Computed values

When I incorporated on the Se sublattice (next to 2 Sn and 1 Zr) in SnZrSe4 (P2/m, No. 10) (sublattice concentration 1/16) is calculated with DFT-PBE (remark: doubtful: it includes the strain energy of another functional's geometry), the substitution energy E_sub is -0.60 eV.
When Ta incorporated on the W sublattice in tetragonal WSi2 ((001)-oriented, in-plane biaxial strain of -3.6%, 1 of 9 sites doped) is calculated with DFT-r2SCAN (remark: doubtful: it includes the strain energy of another functional's geometry), the substitution energy E_sub is -0.04 eV.
When N incorporated on the Ge sublattice in GeSi5 (P2/m, No. 10) (sublattice concentration 1/4) is calculated with DFT-PBEsol, the substitution energy E_sub is 1.25 eV.
When C incorporated on the N sublattice in CaN2 (I4/mmm, No. 139) (sublattice concentration 1/16) is calculated with DFT-PBEsol, the substitution energy E_sub is 0.44 eV.
We ran MACE-MPA-0 (machine-learned potential) on Pb incorporated on the In sublattice in InSi2TaO8 (I-4m2, No. 119) (sublattice concentration 1/4) and found that its substitution energy E_sub is 2.40 eV.
When Ta incorporated on the W sublattice (site 4 of 4) in ordered WS1.25Te0.75 (P3m1, No. 156) (sublattice concentration 1/12) is calculated with PET-OMat-S+D3(BJ) (machine-learned potential), the substitution energy E_sub is -1.15 eV.
We ran DFT-PBE on Ge incorporated on the Sb sublattice (site 1 of 2) in a sheet of ordered BiSbS1.5Te1.5 (sublattice concentration 1/4) and found that its substitution energy E_sub is 0.58 eV.
When N substituting for O (site 2 of 2) in In3GaO6 (R3) (1 in 24) is calculated with DFT-PBE (remark: doubtful), the substitution energy E_sub is 4.86 eV.
We ran DFT-PBEsol on C incorporated on the N sublattice (next to 1 Ti and 5 Zr) in ordered Zr0.75Ti0.25N (P4/mmm, No. 123) (sublattice concentration 1/16) and found that its substitution energy E_sub is 1.88 eV.
We ran DFT-PBE on Al substituting for Sn (site 5 of 6) in Sn6Ge3Si5 (P1) (1 in 12) and found that its substitution energy E_sub is 0.04 eV.
We ran PBEsol+D3(BJ) on La substituting for Sr (10-fold site) in Sr4As2O (I4/mmm) (1 in 20) (remark: doubtful: it includes the strain energy of another functional's geometry) and found that its substitution energy E_sub is 0.93 eV.
When Sc incorporated on the Ti sublattice in TiSi (Cmmm, No. 65) (sublattice concentration 1/16) is calculated with DFT-r2SCAN, the substitution energy E_sub is 0.30 eV.
When In incorporated on the Sn sublattice (site 2 of 2) in ordered PbSn2Se1.5Te1.5 (P2/m, No. 10) (sublattice concentration 1/8) is calculated with DFT-r2SCAN (remark: doubtful: the cells may differ in a second way, such as a distortion that only some of them made, so their differences needn't come from the stated change), the substitution energy E_sub is -0.14 eV.
When vanadium incorporated on the Pt sublattice in PtSSe (P-3m1, No. 164) (sublattice concentration 1/8) is calculated with PET-OMat-S (machine-learned potential) (remark: doubtful: it includes the strain energy of another functional's geometry), the substitution energy E_sub is -0.50 eV.
When Al incorporated on the Ga sublattice in ordered In0.5Ga0.5As0.5Sb0.5 (Pmm2, No. 25) (sublattice concentration 1/8) is calculated with DFT-PBEsol (remark: doubtful), the substitution energy E_sub is -0.13 eV.
We ran PET-OMAD-S (machine-learned potential) on Mg incorporated on the Li sublattice in rock salt LiH (sublattice concentration 1/27) and found that its substitution energy E_sub is 0.57 eV.